We ran r2SCAN on MnCo₄ (space group I4/mmm, No. 139) and found that its volume is 11.5 Å³ per atom.